Simulation summary

* N2SnZn (space group P-6m2, #187), neutral vacancy on the nitrogen sublattice (next to 2 Sn and 3 Zn), 32-atom supercell, elemental reference states: PBEsol formation energy 0.44 eV
* HfZrSi2C4 (space group Cm): PBEsol volume 12.6 Å³ per atom
* AgCu2TiW (110) surface (space group I4mm, #107), thickness t = 3.8 Å: PBEsol density of states within about 0.2 eV of the Fermi level 1.174 states/eV per atom
* GaAlSb2 (space group Cm): MACE-MPA-0 (machine-learned potential) bulk modulus 43 GPa